Calculated properties

1. wurtzite AlN, complex formed by substitutional Y on the Al site and interstitial N (Y$_{\mathrm{Al}}$–N$_{\mathrm{i}}$), charge 0, spin 1/2, about Cs symmetry, nucleus: Al with 5 N at 1.88 to 1.91 Å, 1.9 Å from the atom with the most spin: r²SCAN on HSE06 geometries (remark: the isotropic part lacks core polarization) isotropic hyperfine parameter a for ²⁷Al -12.3 MHz, ²⁷Al anisotropic hyperfine constant b (A∥ = a + 2b) 0.95 MHz